Calculated properties

DFT-HSE06 gives Hg5Te4S (space group I-4) a calculated band gap of 0.00 eV. DFT-r2SCAN predicts that the (101) surface plane of Zr₄BN₂ (space group No. 12) has a surface energy of 1.79 J/m2. DFT-r2SCAN gives VTi₃N (space group No. 10) a density of 5.00 g/cm³, an energy above competing phases of 71 meV/atom, a cohesive energy of 5.51 eV/atom and a states at Fermi level of 0.60 per eV per atom. DFT-r2SCAN predicts that MoRhSi (space group Pnma) (remark: the magnetic order is undecided) has a largest atomic moment of 0.55 μB, a magnetisation of 0.00 T, a size of the spin polarisation at Fermi level of 0.00 % and a lead of parallel spins over the best other order of -8.9 meV per magnetic atom.